DFT results

Formula & Case & Method & Remark & Smallest r(Cl–Ga) to a substrate atom [Å] & max. Cl-Ga bond length (adsorbate-substrate) [Å] & Height relative to the topmost heavy atom of the surface before adsorption [Å] \\
\hline
bare, unpassivated (10$\bar{1}$0) GaN & Cl atom (bonded to 2 Ga of the surface) of reacted Si2Cl6 (split into Cl4Si2 (on Ga and N) and 2 × Cl (on Ga)), areal coverage of 1.01 per square nanometer & r2SCAN+rVV10 & other products may be lower & 2.43 & 2.53 & 1.8 \\